DFT results

* C-doped 2H-MoTe2 (P63/mmc) with 2.08% of Te sites substituted (5.4×10²⁰ cm⁻³), layered bulk, periodic dopants (q = 0), undoped r2SCAN+rVV10 cell, w/o SOC: LAK on r²SCAN+rVV10 geometries (remark: not checked against measurements) dopant-induced VB edge shift (host-core reference) -0.085 eV, spectral weight retained by the valence band edge 85 %, C share of the VB edge 1.4 %, change in CBM energy due to doping, with the host atom cores as reference 0.006 eV, Bloch spectral weight of the CB edge 92 %, C character of the CBM 1.9 %